{"compound": "Ru(0001) with one hcp-bound O atom per four top-layer Ru atoms (2×2 periodicity)", "system": "Br atom (in Br3Ti; bonded to Ti, and to 3 Ru of the surface) of reacted TiBr4 (split into Br3Ti (on O and Ru) and Br (on Ru)), surface coverage 0.99 nm⁻²", "method": "PBEsol ΔSCF on r²SCAN+rVV10 geometries", "remark": "its lab check passed, but had no case like this; other products may be lower", "E_B(Br 3d5/2) (E_F = 0, calibrated to one experimental line) [eV]": 69.50}
{"compound": "clean cubic TaN(100) in a distorted geometry", "system": "Br atom (bonded to Ta of the surface; one of 2 alike) of reacted Br2 (split into 2 × Br (on Ta)), surface coverage 0.65 nm⁻²", "method": "r²SCAN ΔSCF on r²SCAN+rVV10 geometries", "remark": "its lab check passed, but had no case like this; the thin slab distorts; the surface is metastable, as it has a lower form; the slab is probably too thin, so it may be 0.4 eV off; other products may be lower", "E_B(Br 3d5/2) (E_F = 0, calibrated to one experimental line) [eV]": 68.71}